- Hf3MnRh2 [#123]: r2SCAN meta-GGA 5d orbital population per Hf atom (occupied states) 2.9, occupied Hf 5d band centre relative to E_F -2.93 eV, 3d orbital population per Mn atom (occupied states) 6.0, occupied Mn 3d band centre relative to E_F -1.48 eV, 4d orbital population per Rh atom (occupied states) 8.3, occupied Rh 4d band centre relative to E_F -3.51 eV
- Ba2CoNi4Ge4 [C2/m]: r2SCAN meta-GGA Ba-site V_zz -7.39 ×10²¹ V/m², electric field gradient asymmetry η at the barium nucleus 0.32, magnitude of e²qQ/h at the Ba site 42.2 MHz, position of the highest-frequency peak in the barium NQR spectrum 21.5 MHz, Co-site V_zz 9.53 ×10²¹ V/m², electric field gradient asymmetry η at the cobalt nucleus 0.09
- V5O9 [#1]: r2SCAN+U fully spin-polarised energy range at the top of the valence band 2.12 eV, spin splitting between the conduction band edges 0.88 eV
- CaBiO3 [R3]: GW (G₀W₀@r2SCAN) calculated electronic band gap 3.52 eV
- CuAg8 [#139]: r2SCAN meta-GGA lightness (L*) 97, CIELAB a* -2, CIE b* 11, C* value in CIELAB color space 11
- C8H10F3N3O3 [#2]: r2SCAN+rVV10 second-order elastic constant C24 2.7 GPa, second-order elastic constant C25 -0.2 GPa, second-order elastic constant C26 6.2 GPa, second-order elastic constant C34 4.2 GPa, second-order elastic constant C35 -3.2 GPa, second-order elastic constant C36 0.3 GPa
- Tl2GeO3 [#36]: r2SCAN + SOC valence-band spin splitting Δ_v 1 meV, energy separation of the spin-split conduction bands 0.00 meV, spin-splitting parameter α of the conduction band 0.12 eV Å
- SrPd3 [R-3m]: r2SCAN meta-GGA abs. cross section per particle volume (small sphere in water, 400–700 nm) 20 μm²/μm³, abs. cross section per particle volume (small sphere in water, 700–1350 nm) 5.5 μm²/μm³
- V5Rh6Ga [#71]: r2SCAN meta-GGA 3d orbital population per V atom (occupied states) 3.8, occupied V 3d band centre relative to E_F -2.14 eV, 4d orbital population per Rh atom (occupied states) 8.3, occupied Rh 4d band centre relative to E_F -3.29 eV, 4s orbital population per Ga atom (occupied states) 1.2, occupied Ga 4s band centre relative to E_F -7.61 eV
- CsLiZnTe2 [#119]: r2SCAN+rVV10 calculated minimum direct band gap 2.07 eV, calculated electronic band gap E_g with SOC included 1.81 eV
- Ir4SnBi12 [#204]: r2SCAN+rVV10 formation energy from the elements -0.01 eV atom⁻¹
- SrMg2ZnF8 [Cmmm]: r2SCAN meta-GGA average Sr Bader charge 1.71 e, average Mg Bader charge 1.80 e, average Zn Bader charge 1.53 e, average F Bader charge -0.85 e
- Na2BaCuV2O8 [#15]: r2SCAN+U 2p orbital population per O atom (occupied states) 5.0, band center ε_2p − E_VBM of occupied O states -2.01 eV
- Ca2PdPt3Sn4 [#115]: r2SCAN meta-GGA mean atomic volume 22.3 Å³ per atom
- ordered In0.5Ga0.5F2 [#15]: r2SCAN meta-GGA magnitude of e²qQ/h at the Ga site 10.7 MHz, position of the highest-frequency peak in the gallium NQR spectrum 5.56 MHz
- VWMo2 [#123]: r2SCAN meta-GGA mean Bader atomic volume of vanadium 10.7 Å^3, mean Bader atomic volume of tungsten 16.9 Å^3, mean Bader atomic volume of molybdenum 16.4 Å^3